WNi5Ir4 [P-1] | r2SCAN | W 5d orbital occupancy per atom 4.9 | E_F-referenced center of mass of the occupied W 5d partial DOS -3.86 eV | Ni 3d orbital occupancy per atom 8.8 | E_F-referenced center of mass of the occupied Ni 3d partial DOS -2.09 eV | Ir 5d orbital occupancy per atom 8.0 | E_F-referenced center of mass of the occupied Ir 5d partial DOS -3.65 eV
SrPd3AgIn [P-6m2] | r2SCAN | In 5p orbital occupancy per atom 2.2 | E_F-referenced center of mass of the occupied In 5p partial DOS -3.08 eV
manganese gallium fluoride MnGa2F6 [C2/c, monoclinic] | r2SCAN+U | F 2p orbital occupancy per atom 5.6 | VBM-referenced center of mass of the occupied F 2p partial DOS -4.14 eV
YPo [Fm-3m, cubic] | r2SCAN+rVV10 | Y 4d orbital occupancy per atom 2.2 | E_F-referenced center of mass of the occupied Y 4d partial DOS -3.10 eV | Po 6p orbital occupancy per atom 4.5 | E_F-referenced center of mass of the occupied Po 6p partial DOS -4.53 eV
intermetallic CrNiRuRh [Pmmm, orthorhombic] | r2SCAN | Rh 4d orbital occupancy per atom 8.3 | E_F-referenced center of mass of the occupied Rh 4d partial DOS -3.17 eV
intermetallic CaAgSn2 [P4/mmm, tetragonal] | r2SCAN | Ag 4d orbital occupancy per atom 9.8 | E_F-referenced center of mass of the occupied Ag 4d partial DOS -4.83 eV | Sn 5s orbital occupancy per atom 1.7 | E_F-referenced center of mass of the occupied Sn 5s partial DOS -7.08 eV | Sn 5p orbital occupancy per atom 3.0 | E_F-referenced center of mass of the occupied Sn 5p partial DOS -2.58 eV
Yb2MnSe4 [Fd-3m] | r2SCAN+rVV10 | Yb 5d orbital occupancy per atom 1.9 | Yb 4f orbital occupancy per atom 13.3 | E_F-referenced center of mass of the occupied Yb 4f partial DOS -1.41 eV | Mn 3d orbital occupancy per atom 5.3 | E_F-referenced center of mass of the occupied Mn 3d partial DOS -2.76 eV | Se 4p orbital occupancy per atom 4.7
quadruple perovskite DyCu3Fe4O12 [Im-3] | r2SCAN+U | Dy 5d orbital occupancy per atom 1.1 | VBM-referenced center of mass of the occupied Dy 5d partial DOS -3.22 eV | Cu 3d orbital occupancy per atom 9.1 | VBM-referenced center of mass of the occupied Cu 3d partial DOS -3.95 eV | Fe 3d orbital occupancy per atom 5.6 | VBM-referenced center of mass of the occupied Fe 3d partial DOS -5.51 eV